Calculated properties

1. rock-salt LaP, (001) plane strained biaxially by +3%, remaining dimensions unchanged: PBE energy difference ΔE with respect to the unstrained lattice 26.37 meV per atom, average in-plane normal stress (+ tensile, − compressive) 4.697 GPa
2. Se (P3121): r2SCAN+rVV10 (remark: doubtful: it relaxed to a cell whose proportions differ from the given one's by over 8%) Debye temperature from elastic wave velocities 170.0 K [measured: Debye temperature 151 K (trigonal, measured at about half the Debye temperature)]